Computed values

DFT-PBE gives Y2Cu5Be12 (Cm) an enthalpy of formation of -0.16 eV per atom.
DFT-HSE06 predicts that ZnGeN2 (zinc germanium nitride) (I-42d) has a magnetic moment per atom of 0.00 μ_B/atom.